Calculated properties

Ca5NbN5 [Pbcm] | DFT (r2SCAN) | r2SCAN gap without SOC 1.98 eV